DFT results

Au₂B (P6₃/mmc, #194), at the lattice parameters of Pt₂B by r2SCAN → mean nearest-neighbour distance 2.213 Å, average nearest-neighbor distance at the 3-coordinate Au site 2.213 Å
Ga₂Sb₂Te₅Se (Cm, #8), at the lattice parameters of Ga₂Al₂Te₅Se by r2SCAN+D3(BJ) → mean nearest-neighbour distance 2.593 Å, average nearest-neighbor distance at the 6-coordinate Sb site 2.938 Å
In₂S₃ (C2/m, #12), at the lattice parameters of Sc₂S₃ by r2SCAN → mean nearest-neighbour distance 2.553 Å, average nearest-neighbor distance at the 6-coordinate In site 2.596 Å
SrZnGaGe₂ (I4̄m2, #119), at the lattice parameters of SrMgGaGe₂ by PBEsol → mean nearest-neighbour distance 2.792 Å, average nearest-neighbor distance at the 8-coordinate Zn site 2.848 Å
zinc-blende InSb (F4̄3m, #216), under biaxial strain of +3% in the (001) plane, other dimensions fixed by r2SCAN → mean nearest-neighbour distance 2.897 Å, shortest bond length from In to its first coordination sphere 2.897 Å, largest In–ligand distance in the first coordination shell 2.897 Å
RbSrMgIn (F4̄3m, #216), at the lattice parameters of BaSrMgIn by r2SCAN → mean nearest-neighbour distance 3.642 Å, average nearest-neighbor distance at the 8-coordinate Rb site 3.642 Å
TlNO₃ (R3m, #160), at the lattice parameters of KNO₃ by PBEsol → mean nearest-neighbour distance 1.573 Å, average nearest-neighbor distance at the 9-coordinate Tl site 2.848 Å
Ca₃AlN (Pm3̄m, #221), at the lattice parameters of Ca₃GaN by r2SCAN → mean nearest-neighbour distance 2.626 Å, average nearest-neighbor distance at the 12-coordinate Al site 3.430 Å
InGaPAs (R3m), -4.5% biaxial strain in the (0001) plane, other dimensions held by HSE06 → mean nearest-neighbour distance 2.395 Å, shortest bond length from Ga to its first coordination sphere 2.322 Å, largest Ga–ligand distance in the first coordination shell 2.403 Å
Rh3Sn (Pm-3m), on the lattice of Ni3Sn by r2SCAN → mean nearest-neighbour distance 2.608 Å, average nearest-neighbor distance at the 12-coordinate Rh site 2.608 Å
CuAl3 (P4/nmm), on the lattice of AgAl3 by r2SCAN → mean nearest-neighbour distance 2.716 Å, average nearest-neighbor distance at the 12-coordinate Cu site 2.737 Å
CdZnGe₂Sb₄ (I4̄, #82), at the lattice parameters of CdZnSn₂Sb₄ by r2SCAN → mean nearest-neighbour distance 2.764 Å, average nearest-neighbor distance at the 4-coordinate Ge site 2.750 Å
B1 PbTe, ε = +2.25% along [110], all other strain components zero by r2SCAN → mean nearest-neighbour distance 3.267 Å, shortest bond length from Te to its first coordination sphere 3.267 Å, largest Te–ligand distance in the first coordination shell 3.304 Å
ordered GeS₁.₅Se₀.₅ (Pm, #6), under biaxial strain of +2% in the (100) plane, other dimensions fixed by r2SCAN+rVV10 → mean nearest-neighbour distance 2.447 Å, shortest bond length from Ge to its first coordination sphere 2.415 Å, largest Ge–ligand distance in the first coordination shell 2.546 Å
ordered Ga₀.₈Al₀.₂N (I4̄m2, #119), at the lattice parameters of In₄AlN₅ by r2SCAN → mean nearest-neighbour distance 2.101 Å, average nearest-neighbor distance at the 4-coordinate Ga site 2.120 Å
CrB-type YSi (Cmcm), +1.6% uniaxial strain along [100], other dimensions held by r2SCAN → mean nearest-neighbour distance 2.741 Å, shortest bond length from Si to its first coordination sphere 2.501 Å, largest Si–ligand distance in the first coordination shell 2.501 Å